DFT results

Al2Cu (space group #63) by PBE+D3 → density of states within about 0.2 eV of the Fermi level 0.347 states/eV per atom
Ru3Ni (space group Pmmm), (110) surface, 4.3 Å film by DFT (PBEsol) → density of states within about 0.2 eV of the Fermi level 1.242 states/eV per atom
TaW (space group #65), (100) face, t_film = 8.0 Å by DFT (PBEsol) → density of states within about 0.2 eV of the Fermi level 0.987 states/eV per atom
HfP (space group Fm-3m) by DFT (PBEsol) → density of states within about 0.2 eV of the Fermi level 0.411 states/eV per atom, mean Fermi velocity 8.892 10⁵ m/s
rock-salt TiN, (001) face, t_film = 12.8 Å by AM05 → density of states within about 0.2 eV of the Fermi level 0.358 states/eV per atom
TiPt, (100) surface slab, about 9 Å thick, with gold in place of the outermost platinum by r2SCAN meta-GGA → density of states within about 0.2 eV of the Fermi level 1.097 states/eV per atom
CoAuPb4 (space group #97), (100) face, t_film = 6.9 Å by DFT (PBEsol) → density of states within about 0.2 eV of the Fermi level 0.592 states/eV per atom
orthorhombic CrB by DFT (PBEsol) → density of states within about 0.2 eV of the Fermi level 0.673 states/eV per atom, mean Fermi velocity 3.388 10⁵ m/s
CaMnSi (space group #129), (100) face, t_film = 5.9 Å by DFT (PBE) → density of states within about 0.2 eV of the Fermi level 0.707 states/eV per atom, spin polarisation near the Fermi level 2.38 %, largest spin moment on one atom 2.346 μB
TiMoN2 (space group P-3m1), (10-10) surface, 9.8 Å film by DFT (PBEsol) → density of states within about 0.2 eV of the Fermi level 0.445 states/eV per atom
W2Mo (space group #67), (110) face, t_film = 3.8 Å by DFT (PBEsol) → density of states within about 0.2 eV of the Fermi level 1.022 states/eV per atom
Al3Ag (space group Pm-3m), (111) surface, 4.7 Å film by DFT (PBEsol) → density of states within about 0.2 eV of the Fermi level 0.650 states/eV per atom